## GeVMoO$_6$ in Pc, no. 7
r2SCAN+U shifted to the HSE06 gap results
direct absorption at 589 nm: 13 per μm

## BaIr$_2$B$_2$ in I4/mmm, no. 139
r2SCAN results
quadrupole coupling size (Ir): 663 MHz
highest NQR line (Ir): 331 MHz

## Ba$_3$NiRu$_2$O$_9$ in P$\bar{3}$m1, no. 164
r2SCAN results
Neel temperature: 265 K
Curie Weiss temperature: -117 K
magnon bandwidth: 159 meV
fastest magnon speed: 16 km/s

## Fe$_6$ZnInN$_2$ in R$\bar{3}$m, no. 166
r2SCAN+SOC results
orbital moments (spins along c, In): -0.005 μB

## La$_2$PdPtSi$_4$ in Amm2, no. 38
r2SCAN results
field gradient Vzz (Pt): 5.03 ×10²¹ V/m²
field gradient's asymmetry (Pt): 0.11

## Pt2InBi in P-6m2
r2SCAN results
field gradient Vzz (Pt): -22.7 ×10²¹ V/m²
field gradient's asymmetry (Pt): 0.00

## AgAuAl2O4 in P-6m2, electrons
HSE06+SOC results
Seebeck coefficient at 300 K (doping 1e+21 per cm³): -24 μV/K

## HfZrFeRu in F$\bar{4}$3m, no. 216
r2SCAN results
mean spins by Hirshfeld partitioning (Fe): 1.22 μB

## LaFe$_2$C$_2$ in Fddd, no. 70
r2SCAN+SOC results
orbital moments (spins along b, Fe): 0.020 μB
orbital moments (spins along c, Fe): 0.029 μB

## TeSe$_5$ in C2, no. 5
HSE06+SOC results
undoped conductivity over relaxation time (best conducting, 600 K): 5.5e-05 ×10¹⁸ per Ω m s
undoped conductivity over relaxation time (second, 600 K): 2.6e-05 ×10¹⁸ per Ω m s
undoped conductivity over relaxation time (third, 600 K): 2.4e-05 ×10¹⁸ per Ω m s

## scheelite-type calcium tungsten oxide, point defect W$_{i}$, defect formation energy minimized over growth conditions
r2SCAN with HSE06 band edges results
remark: further charges may be stable
formation energy with Fermi level at valence band top (charge +1): 0.65 eV

## MoNi$_{12}$Sb$_3$ in P4/mmm, no. 123
r2SCAN+SOC results
orbital moments (spins along c, Mo): -0.011 μB

## C$_{16}$H$_{12}$MnN$_8$ in C2/c, no. 15
r2SCAN+SOC results
magnetic anisotropy constant: 0.0029 MJ/m³
magnetic anisotropy energy: 0.0074 meV per magnetic atom

## sodium cyanamide in C2/m, no. 12, evaluated at temperature T = 300 K
r2SCAN results
median free path (heat carriers): 8.0 nm
median lifetime (heat carriers): 2.6 ps

## SrMg$_2$As$_2$(0001) [P$\bar{3}$m1]/Si(111) [Fd$\bar{3}$m] junction
r2SCAN+rVV10 results
work of separation: 1.28 J/m²
interface dipole: -1.20 eV

## Li$_3$Cr$_2$ZrS$_6$ in C2/m, no. 12
HSE06 results
calculated band gap: 0.54 eV

## Pm-3m PbTiO3(110) on Pnnm FeSe2(101)
r2SCAN+rVV10 with HSE06 band edges results
valence offset (film less substrate): -1.85 eV
conduction offset (film less substrate): -0.72 eV

## Ba2Au6Ga in P-3m1, 197Au Mössbauer spectrum
r2SCAN results
quadrupole splitting (Au): 1.43 mm/s
field gradient Vzz (Au): 11.9 ×10²¹ V/m²
field gradient's asymmetry (Au): 0.91

## CsAu(IO$_3$)$_4$ in C2, no. 5
r2SCAN results
field gradient Vzz (Au): 12.9 ×10²¹ V/m²
field gradient's asymmetry (Au): 0.24

## amorphous Ga2O3, interstitial Ag
HSE06 results
remark: this method missed its lab check; a learned potential made the glass; only 2 of 6 sites gave a value
standard deviation over sites of the vertical level above valence band (charge +3 to +2): 0.22 eV

## Dy$_3$AlC in Pm$\bar{3}$m, no. 221, p-type transport
HSE06 results
Seebeck coefficient at 600 K (doping 1e+18 per cm³): -28 μV/K
Seebeck coefficient at 600 K (doping 1e+19 per cm³): -26 μV/K
Seebeck coefficient at 600 K (doping 1e+20 per cm³): -4 μV/K
Seebeck coefficient at 600 K (doping 1e+21 per cm³): 76 μV/K

## ZnAl$_4$As$_4$Se in R3m, no. 160
HSE06+SOC results
undoped conductivity over relaxation time (a, 900 K): 2.5e-05 ×10¹⁸ per Ω m s
undoped conductivity over relaxation time (c, 900 K): 9.3e-06 ×10¹⁸ per Ω m s

## Mn2Al in Cmcm
r2SCAN+SOC results
magnetic anisotropy constant: 0.19 MJ/m³
magnetic anisotropy energy: 0.025 meV per magnetic atom

## Sr$_3$Pt$_2$Sn$_2$ in Pbcm, no. 57
r2SCAN results
field gradient Vzz (Pt): 38.2 ×10²¹ V/m²
field gradient's asymmetry (Pt): 0.34

## PbS(100) [Fm$\bar{3}$m] with a Sb$_2$Se$_3$(100) [Pnma] overlayer
r2SCAN+rVV10 with HSE06 band edges results
remark: this method missed its lab check
conduction offset (film less substrate): 0.00 eV

## ZrNi$_2$Pt in I$\bar{4}$m2, no. 119
r2SCAN results
field gradient Vzz (Pt): 8.70 ×10²¹ V/m²
field gradient's asymmetry (Pt): 0.00

## Hf$_2$ON$_2$ in P1, no. 1, point defect O$_{N}$, Wyckoff site 1a, (x, y, z) = (0.5, 0.26, 0.03), atomic chemical potentials minimizing the defect formation energy
r2SCAN with HSE06 band edges results
remark: further charges may be stable
formation energy with Fermi level in mid gap: -0.37 eV

## ilmenite magnesium metastannate, point defect Sb$_{Sn}$, defect formation energy minimized over growth conditions
r2SCAN with HSE06 band edges results
remark: further charges may be stable
formation energy with Fermi level in mid gap: -0.80 eV

## BaY$_2$Si$_2$O$_7$F$_2$ in P$\bar{1}$, no. 2, vanadium dopant on an Y site, 2i site, fractional coordinates 0.17, 0.2, 0.62, growth regime where this defect forms most readily
r2SCAN with HSE06 band edges results
formation energy with Fermi level in mid gap: 0.99 eV

## titanium diphosphide in Pnma, no. 62
r2SCAN+SOC results
remark: The undoped crystal's own electrons and holes change the coefficient by 10 μV/K or more up to 10²¹ per cm³ at 300 K, up to 10²¹ at 600 K and up to 10²¹ at 900 K, and the second set's often at heavier doping and lower temperature too. Those values, of which some even have their sign reversed, hang on the overlap, and on giving electrons and holes the same relaxation time. r2SCAN can close a real gap
undoped Seebeck coefficient (a, 300 K): -16 μV/K
undoped Seebeck coefficient (b, 600 K): -2 μV/K
undoped Seebeck coefficient (b, 900 K): -4 μV/K

## BaLaAgTe$_2$Se in Cmcm, no. 63
r2SCAN+rVV10 and r2SCAN results
hole polaron mass: 0.79 m_e

## CsIrPoO6 in Imma
r2SCAN results
states at Fermi level with spin-orbit coupling: 0.22 per eV per atom